Computed values

ωB97M-V/SMD//B3LYP-D4 predicts that the second transition state in the aqueous cleavage of the Si-N bond of Si(NH2)3-NHSiF3 (a cluster model of silicon nitride) by F⁻ (3 further explicit waters, etchant at 1 mol/L, associative path; at this point: Si-N breaks) has a WBI of the Si–N bond to the leaving group of 0.03, a partial charge on the central Si from IAO population analysis of 1.86 e and a leaving-nitrogen IAO charge of -1.28 e.

DFT-r2SCAN predicts that zirconium-doped R3m InGaZnO₄ with a dopant concentration of 1.4×10²¹ cm⁻³ (11.1% of the indium sites) (periodically doped crystal, Ga and Zn segregated by layer, neutral dopants, cell held at the pristine r2SCAN size and shape, no spin-orbit interaction) (remark: not checked against measurements) has a mean E − E_VBM of the Zr d level in the CB of 4.58 eV, a lower edge of the Zr d level in the conduction band relative to the VBM of 4.07 eV, an upper edge of the Zr d level in the conduction band relative to the VBM of 5.39 eV, a Zr d-level filling in the conduction band of 0.0 % and a fraction of the conduction-band Zr d level localized on Zr of 56 %.

ωB97X-D3(BJ) gives gaseous ScH2(OH) (name: dihydrido(hydroxo)scandium) an E_ZPE of 0.594 eV, a smallest harmonic wavenumber of 170 1/cm and a highest harmonic vibrational frequency of 4001 1/cm.

rev-vdW-DF2 gives WI₂ [Cmce, no. 64] (remark: not checked against measurements) a G_f at 200 °C vs. solid W and I2 gas at 1 bar (harmonic) of -0.151 eV per atom, a G_f at 300 °C vs. solid W and I2 gas at 1 bar (harmonic) of -0.098 eV per atom and a G_f at 400 °C vs. solid W and I2 gas at 1 bar (harmonic) of -0.044 eV per atom.